Calculated properties

Calculations on MgTiIrGa (No. 216) (-1% uniaxial strain along [111]) with r2SCAN yield an E_strain of 1.488 meV/atom and a σ (uniaxial, tension positive) of -3.008 GPa.

Calculations on ilmenite-type magnesium metastannate (No. 148) with HSE06 yield a lowest zone-center optical phonon frequency (negative if imaginary) of 160.1 1/cm.

Calculations on SrSn₄Se₅ (No. 71) (-1% uniaxial strain along [010]) with PBEsol yield an E_strain of 1.198 meV/atom and a σ (uniaxial, tension positive) of -1.439 GPa.

With LDA, we obtain for RbKPdBr₄ (No. 47) a volume of 32 Å³/atom.